r2SCAN+rVV10 predicts that monoclinic Ba2InPt (Cm, #8) has a layer thickness z_max − z_min from atomic coordinates of 4.05 Å, a bulk interlayer spacing of 8.43 Å and a shortest distance between atoms in adjacent layers of 4.86 Å.
r2SCAN+rVV10 predicts that rhombohedral AlBa2Pt2 (R-3m, #166) has a layer thickness z_max − z_min from atomic coordinates of 5.22 Å, a layer strain upon isolation from the bulk of 0.8 %, a bulk interlayer spacing of 9.68 Å and a shortest distance between atoms in adjacent layers of 4.31 Å.